formula & symmetry & system & method & remark & A(⁹¹Zr) principal value (smallest in magnitude) [MHz] & zirconium-91 principal hyperfine coupling (intermediate in magnitude) [MHz] & ⁹¹Zr hyperfine interaction tensor eigenvalue of greatest magnitude [MHz] \\
\hline
m-zirconia & - & Cl-N pair (Cl_O–N_O), charge +1, spin 1/2, on the O site with 3 Zr at a mean 2.09 Å and the O site with 3 Zr at a mean 2.09 Å, about C1 symmetry, nucleus: Zr with 5 O at 2.05 to 2.19 Å, 1 N at 2.23 Å and 1 Cl at 2.45 Å, 2.23 Å from the atom with the most spin & HSE06 hybrid DFT & this charge is never the stable one; the isotropic part is numerically unsure by about 3 MHz; the isotropic part lacks core polarization & 9.43 & 9.72 & 11.2 \\
ordered Hf0.5Zr0.5O2 & Pc & Mg-Ti pair (Mg_Hf–Ti_Hf), polar orthorhombic phase, Hf and Zr in alternate (001) planes, charge -1, spin 1/2, about C1 symmetry, nucleus: Zr with 7 O at 2.03 to 2.29 Å, 2.29 Å from the atom with the most spin & HSE06 hybrid DFT & this charge is never the stable one; the isotropic part is numerically unsure by about 3 MHz; the isotropic part lacks core polarization & 9.07 & 9.68 & 9.78 \\